Computed values

monoclinic sodium hydroxide, sodium-site barium (BaNa), 6.25% Ba by r2SCAN => cell length a 3.390 angstrom, b 3.450 angstrom, lattice parameter c 6.340 angstrom, doped-site bond distance d_avg, averaged over the 11 nearest neighbours 2.803 angstrom, relative variation of the volume per atom 13.80 %
tungsten disulfide (space group P63/mmc, #194), nanosheet, 1 layer by PBE+D3(BJ) => average nearest-neighbor distance ⟨dNN⟩ 2.411 angstrom, distance between the outermost atomic planes 3.152 angstrom, cell length a 3.159 angstrom
CdI2-type germanium diiodide, nanosheet, 2 layers by LDA => valence band maximum below the vacuum level 5.8 eV
InAlO3 (space group R3c, #161) by SevenNet-0 (machine-learned potential) => atomic volume 11 Å^3/atom
Ga2Al2N2AsP (space group P2, #3), phosphorus-site antimony (SbP), 1 in 4 by PBE (remark: doubtful) => electronic DOS in a window of about ±0.4 eV centered on the Fermi energy 0.128 states/eV per atom
Au3CuIn2, (110)-oriented slab, about 8 Å thick by PBEsol => calculated band gap 0.0 eV
Zr10Al3Sb3 (space group P-62m), Zn substituting for Al, 1 in 6 by PBE => electronic DOS in a window of about ±0.4 eV centered on the Fermi energy 0.688 states/eV per atom
titanium monosilicide(100) surface (space group Cmmm, #65), 14.5 Å film by PBEsol => average nearest-neighbor distance ⟨dNN⟩ 2.612 angstrom, film thickness measured between the outermost atomic centers 12.72 angstrom, minimum nearest-neighbour distance 2.587 angstrom
Cd6S5Se (space group P1, #1) by Stillinger-Weber (force field) => atomic volume 25 Å^3/atom
ScLiSn (space group F-43m, #216), neutral tin vacancy (VSn), 24-atom cell by PBE => average outward movement of the atoms coordinating the defect site -0.254 angstrom, largest atomic shift in the host crystal 0.254 angstrom
In2AlAs2Sb(100) surface (space group Imm2, #44), 6.5 Å film by LDA => valence band maximum below the vacuum level 5.0 eV
potassium iodide, (001)-oriented slab, about 10 Å thick, with Cs for the outermost K by PBE+D3(BJ) => electron affinity 1.0 eV